WTiO4 in Cmmm, +1.12% shear strain between [100] and [010] by PBEsol => DOS within ~0.2 eV of EF 0.583 states/eV per atom, total energy per atom referenced to zero strain 0.185 meV atom⁻¹, tangential stress 0.502 GPa
Li2Ca4AgCd in R-3m by PBEsol => DOS within ~0.2 eV of EF 0.918 states/eV per atom
SnSi3C2Ge2 in Cm, +2% uniaxial strain along [001] by PW91 => DOS within ~0.2 eV of EF 0.118 states/eV per atom
Ti2AgAl5 in P2 by r²SCAN => DOS within ~0.2 eV of EF 0.586 states/eV per atom